First-principles data

We ran RPBE//rev-vdW-DF2 on the reaction CpH* → (Cp)* + H* on Ni/Si-terminated NiSi(010) (axes b < a < c) and found that its activation barrier relative to the adsorbed reactant is 0.93 eV and its transition-state level on the energy profile, with the gas-phase reactant as zero is -0.12 eV. When cyclo[CH(SiI2)CHCHCHCH]* → cyclo[CH(SiI)CHCHCHCH]* + I* on Co/Si-terminated CoSi(100) is calculated with harmonic transition-state theory on rev-vdW-DF2 (remark: this method missed its lab check on barriers; a bond is so stretched that an adsorbate may be little more than its pieces), the log₁₀ of the forward rate constant k_f (s⁻¹) at 200 °C is 8.1, the log₁₀ of the forward rate constant k_f (s⁻¹) at 300 °C is 8.8 and the log₁₀ of the forward rate constant k_f (s⁻¹) at 400 °C is 9.3. When a C interstitial defect in alpha-alumina (R-3c) (charge +4, atom: O with 1 C at 1.43 Å and 3 Al at 1.93 to 2.16 Å, 1.4 Å from the defect) is calculated with PBEsol ΔSCF on r2SCAN geometries (remark: such values missed their lab check; metastable, as the same atoms form a lower defect), the ΔE_B(O 1s) relative to the perfect crystal is 3.56 eV. We ran HSE06-D3//r2SCAN+rVV10 on HF-adsorbed hydroxylated bixbyite In2O3 (111) surface, 3.4 bridging OH groups/nm² (coverage 0.56 per nm², reacted: split into F (on In) and H (on O), 1 F-H bond opened) (remark: not checked against measurements; other products may be lower) and found that its energy change on reactive adsorption of the gas-phase molecule (negative if exothermic) is -1.48 eV. When a C atom (bonded to 3 H and Si; one of 3 alike) of intact adsorbed SiMe3Cl on bare cubic TaN(100), distorted (coverage 0.65 per nm²) is calculated with r2SCAN ΔSCF on r2SCAN+rVV10 geometries (remark: its lab check passed, but had no case like this; the thin slab distorts; the surface is metastable, as it has a lower form; the slab is probably too thin, so it may be 0.4 eV off; at best metastable, as a reacted form is lower; a charge-transfer final state, so the main line may lie higher), the C 1s binding energy (referenced to the Fermi level, calibrated to one measured line) is 286.31 eV. We ran rev-vdW-DF2//r2SCAN+rVV10 on SiI4(ads) on β-Si3N4(0001), surface termination 6.0 NH2/nm² + 6.0 NH/nm² (not dissociated, surface concentration 0.67E14 cm-2) (remark: not checked against measurements) and found that its electronic adsorption energy ΔE_ads, exothermic negative is -0.47 eV. We ran ωB97M-V//ωB97X-D3(BJ) on the reaction MoS3(g) → MoS2(g) + S(g) (remark: not checked against measurements) and found that its bond dissociation energy (BDE) at 0 K is 4.00 eV. When the fourth transition state in the aqueous cleavage of the Ge-Ge bond of Ge(SiH3)2(OH)-GeH3 (a cluster model of SiGe) by water (3 further explicit waters, in pure water, associative path; at this point: H transfer) is calculated with B3LYP-D4/C-PCM, the Ge(central)–Ge(leaving) bond length is 4.224 angstrom and the imaginary frequency (absolute value) is 510 cm-1. We ran r2SCAN+rVV10 on an N atom (bonded to 2 C and Zr, and to Mg of the surface; one of 3 alike) of intact adsorbed ZrCp(NMe2)3 on bare MgO(100) (coverage 0.71 per nm²) (remark: a bond of the surface opens) and found that its nitrogen–carbon bond length is 1.46 angstrom, its nitrogen–zirconium bond length is 2.21 angstrom, its N–Mg bond length to the surface is 2.36 angstrom and its vertical distance above the highest heavy atom of the adsorbate-free surface is 2.5 angstrom. When gaseous Nb(OEt)2 (name: diethoxoniobium) is calculated with binary-encounter-Bethe (BEB) theory on Hartree-Fock orbitals with an ωB97M-V threshold (remark: not checked against measurements; Hartree-Fock's electronic state may differ from DFT's), the Maxwellian electron-impact ionization rate coefficient at T_e = 2 eV is 1.1e-15 m³/s, the Maxwellian electron-impact ionization rate coefficient at T_e = 3 eV is 5.8e-15 m³/s, the Maxwellian electron-impact ionization rate coefficient at T_e = 5 eV is 2.9e-14 m³/s and the Maxwellian electron-impact ionization rate coefficient at T_e = 10 eV is 1.3e-13 m³/s. We ran r2SCAN+rVV10 on tetragonal (P42/nmc) ZrO2 with Se on 6.25% of the anion sites (variable-cell relaxation to zero stress, Zr32O60Se4 supercell) (remark: not checked against measurements; the tetragonal cell is distorted, and is tetragonal only on average) and found that its min(a_pc, b_pc, c_pc) is 5.180 angstrom, its intermediate pseudocubic lattice parameter is 5.205 angstrom and its longest pseudocubic lattice constant is 5.361 angstrom. When the surface reaction MoI4_ads + Si_ads → MoI3_ads + SiI_ads on Si-terminated tetragonal MoSi2(112) is calculated with harmonic transition-state theory on r2SCAN+rVV10//rev-vdW-DF2 (remark: the same calculation in rev-vdW-DF2 missed its lab check on barriers; the surface itself rearranges; a lower path, on which other bonds change too, may exist), the log10 of the reverse rate constant in s⁻¹ at 300 °C, per site at unit coverages is -10.5.